Calculated properties

tetragonal Au₂HgSiTe₄ in I4̄2m, no. 121 | MVS | computed smallest direct gap: 0.485 eV
monoclinic Si₂AsN₃ in P2₁, no. 4 | G0W0+BSE | refractive index at 589 nm with excitons: 2.911
cubic KSrRhH₆ in F4̄3m, no. 216 | r2SCAN | volume: 12.8 Å³/atom
CdZn3Se3Te in P3m1 | MN15-L | mean electron effective mass: 0.13 m_e
GeSnTeSe in Cm | SevenNet-0 (machine-learned potential) (remark: doubtful: it relaxed to a cell whose proportions differ from the given one's by over 8%) | elastic Debye temperature: 110.6 K
monoclinic Sb₂As₂TeSe₅ in Cm, no. 8 | r2SCAN+D3(BJ) | mean electron effective mass: 0.16 m_e
tetragonal La₃AlO in P4/mmm, no. 123 | PBEsol | lowest optical phonon at the zone centre (negative if imaginary): 73.27 cm⁻¹
Ir7Cu in Fm-3m | LDA | computed band gap: 0.00 eV